DFT results

r2SCAN+rVV10 run on a-Al2O3 slab with 7.2 surface OH per nm², reaction O-H* + MoO2(acac)2 → O-MoO2(acac)* + Hacac (MoO2(acac)2 = bis(acetylacetonato)dioxomolybdenum) at a full inhibitor layer of acetic acid (bound by AcOH + OH* → C2H3O2* + H2O; 5.4 per nm²), 1.11 nm² of surface per supercell (remark: one patch of a glass that a learned potential made; the inhibitors move aside, over an unknown barrier; the reference layer relaxed to a lower form; the slab has a lower form) finished: Bader charge of the reacting H atom at the transition state = 0.65 e, Bader charge of the reacting Mo atom at the transition state = 2.75 e
r2SCAN+rVV10 run on a-HfO2 slab with 6.7 surface OH per nm², reaction C7H5O2* + H* → PhCOOH at a full inhibitor layer of benzoic acid (bound by PhCOOH + OH* → C7H5O2* + H2O; 5.0 per nm²), 1.19 nm² of surface per supercell (remark: one patch of a glass that a learned potential made) finished: Bader charge of the reacting H atom at the transition state = 0.67 e
r2SCAN+rVV10 run on Ru(0001) (clean surface), reaction [C8H18O3P]H* + Ru(EtCp)2 → [C8H18O3P]Ru(EtCp)* + EtCpH (Ru(EtCp)2 = bis(ethylcyclopentadienyl)ruthenium) at a full inhibitor layer of octylphosphonic acid (bound by OctPO3H2 → PC8H18O3* + ½ H2; 5.7 per nm²), less one molecule per cell,, 1.57 nm² of surface per supercell (remark: an inhibitor lifts off the surface, over an unknown barrier; an unconfirmed saddle; the reference layer relaxed to a lower form) finished: Bader charge of the reacting H atom at the transition state = 0.48 e, Bader charge of the reacting O atom at the transition state = -1.43 e, Bader charge of the reacting Ru atom at the transition state = 0.76 e, Bader charge of the reacting C atom at the transition state = -0.20 e
r2SCAN+rVV10 run on Mo(110) (clean surface), reaction [C8H17O3P]H* + MoO2Cl2 → [C8H17O3P]MoOCl2(OH)* at a full inhibitor layer of octylphosphonic acid (bound by OctPO3H2 → PC8H18O3* + ½ H2; 5.9 per nm²), less one molecule per cell,, 1.54 nm² of surface per supercell (remark: an unconfirmed saddle; other bonds change too; the reference layer relaxed to a lower form) finished: Bader charge of the reacting H atom at the transition state = 0.66 e, Bader charge of the reacting Mo atom at the transition state = 2.11 e
r2SCAN+rVV10 run on amorphous Si3N4 with 4.3 NH2 and 4.3 NH per nm², reaction N-H* + HfCl4 → N-HfCl3* + HCl at a full inhibitor layer of pinacolborane (bound by HBpin + H* → BC6H12O2* + H2; 1.7 per nm²), less one molecule per cell,, 1.16 nm² cell (remark: one patch of a glass that a learned potential made; the slab has a lower form) finished: Bader charge of the reacting H atom at the transition state = 0.42 e, Bader charge of the reacting Hf atom at the transition state = 2.52 e, Bader charge of the reacting Cl atom at the transition state = -0.57 e
r2SCAN+rVV10 run on hydroxylated hexagonal La2O3(0001) slab with a surface OH concentration of 10.0 nm⁻², reaction [C6H5N]H* + Hf(NMe2)4 → [C6H5N]Hf(NMe2)3* + HNMe2 (Hf(NMe2)4 = tetrakis(dimethylamido)hafnium) at a full inhibitor layer of aniline (bound by aniline + OH* → C6H6N* + H2O; 3.3 per nm²), 1.20 nm² of surface per supercell (remark: an unconfirmed saddle; other bonds change too; the slab has a lower form; the surface has many forms, and lower ones may exist) finished: Bader charge of the reacting H atom at the transition state = 0.45 e, Bader charge of the reacting Hf atom at the transition state = 2.39 e
r2SCAN+rVV10 run on bare TiN(100), reaction [C8H17O3P]H* + MoO2Cl2 → [C8H17O3P]MoOCl2(OH)* at a full inhibitor layer of octylphosphonic acid (bound by OctPO3H2 → PC8H18O3* + ½ H2; 5.0 per nm²), less one molecule per cell,, 1.78 nm² cell (remark: its electronic state is in doubt) finished: Bader charge of the reacting H atom at the transition state = 0.64 e, Bader charge of the reacting Mo atom at the transition state = 2.28 e
r2SCAN+rVV10 run on W(110) (clean surface), reaction [C6H5N]H* + Mo(NMe2)4 → [C6H5N]Mo(NMe2)3* + HNMe2 (Mo(NMe2)4 = tetrakis(dimethylamido)molybdenum) at a full inhibitor layer of aniline (bound by aniline → C6H6N* + ½ H2; 2.7 per nm²), less one molecule per cell,, 1.48 nm² of surface per supercell finished: Bader charge of the reacting H atom at the transition state = 0.47 e, Bader charge of the reacting Mo atom at the transition state = 1.97 e